compound & space group & functional & result \\
\hline
ordered In$_{0.125}$Al$_{1.875}$SiSe & C2 & r²SCANh & calculated band gap 1.91 eV \\
ordered Cd$_{0.8}$Zn$_{0.2}$S & I$\bar{4}$ & HSE06 & calculated least direct gap 2.32 eV; calculated band gap with spin-orbit coupling 2.30 eV \\
Ga$_{2}$GeSe & I$\bar{4}$2d & HSE06 with spin-orbit coupling where it matters, averaged at 300 K, over all directions & mean hole mass in HSE06 0.59 mₑ \\
Ag2 Hg1 Sn1 Te4(0 0 1) surface & I-42m, tetragonal & the study of adsorption in HSE06 (starting from r²SCAN+rVV10's structures) & adsorption energy of CO by HSE06 -0.03 eV \\